Q: What does r2SCAN give for ScNb2 (P-3m1)?
A: The E_f is 0.12 eV atom⁻¹.

Task: estimate the PBE0 result for Lu3Al5O12 (Ia-3d).
Answer: E_f -3.41 eV atom⁻¹

Q: What does r2SCAN give for Ac₂Hf₂O₅S₂ (I4/mmm, tetragonal)?
A: The E_f is -3.43 eV atom⁻¹.

Q: What does r2SCAN give for Mo₂NH (I4₁/amd, tetragonal)?
A: The E_f is -0.21 eV atom⁻¹.

Task: estimate the r2SCAN result for Al₄SiO₈ (C2/m, monoclinic).
Answer: E_f -3.19 eV atom⁻¹

Task: estimate the r2SCAN+U result for NiGeSi₂O₇ (P1, triclinic).
Answer: E_f -2.40 eV atom⁻¹

Q: What does r2SCAN+U give for CrMoO3 (R-3)?
A: The E_f is -2.15 eV atom⁻¹.

Task: estimate the r2SCANh result for Ba₃Nb₅O₁₄N (Pc, monoclinic).
Answer: E_f -2.98 eV atom⁻¹

Q: What does r2SCAN give for Fe₂VAl (P4/mmm, tetragonal)?
A: The E_f is -0.20 eV atom⁻¹.

Q: What does r2SCAN+rVV10 give for LiSbO2 (P21/c)?
A: The E_f is -1.77 eV atom⁻¹.

Q: What does r2SCAN+U give for CsNiO₂ (I4̄2d, tetragonal)?
A: The E_f is -1.16 eV atom⁻¹.

Task: estimate the HSE06 result for LiZnGaGeP₂S₂ (P4̄, tetragonal).
Answer: E_f -0.69 eV atom⁻¹

Task: estimate the r2SCAN+rVV10 result for Hg4As6O11 (C2/c).
Answer: E_f -1.01 eV atom⁻¹

Task: estimate the r2SCAN result for CaTa2O6 (P-3).
Answer: E_f -3.25 eV atom⁻¹

Task: estimate the r2SCAN result for Ag4ZnAl3 (P-6m2).
Answer: E_f -0.01 eV atom⁻¹

Q: What does r2SCAN give for Mn₆Sc₂S₉ (P3̄1m, trigonal)?
A: The E_f is -1.39 eV atom⁻¹.

Task: estimate the r2SCAN result for ThHg3 (P63/mmc).
Answer: E_f -0.32 eV atom⁻¹

Q: What does HSE06 give for AgAs2 (P21/c)?
A: The E_f is 0.01 eV atom⁻¹.

Task: estimate the PBEsol result for BiHfTaMoS6 (P63/m).
Answer: E_f -1.06 eV atom⁻¹

Task: estimate the r2SCAN result for Ba₂ZrTeO₆ (R3m, rhombohedral).
Answer: E_f -2.70 eV atom⁻¹

Task: estimate the PBEsol result for Hf₅Si₃ (I4/mcm, tetragonal).
Answer: E_f -0.77 eV atom⁻¹
In the lab, Hf5Si3 (P63/mcm) shows a formation enthalpy of -559 kJ/mol (298 K).

Q: What does r2SCAN give for Sr₆HoSc(BO₃)₆ (R3̄, rhombohedral)?
A: The E_f is -3.20 eV atom⁻¹.

Q: What does r2SCAN+rVV10 give for RuInGa₂ (P4₂/mnm, tetragonal)?
A: The E_f is -0.28 eV atom⁻¹.

Q: What does r2SCAN give for Fe₂CoP₆ (P1̄, triclinic)?
A: The E_f is -0.45 eV atom⁻¹.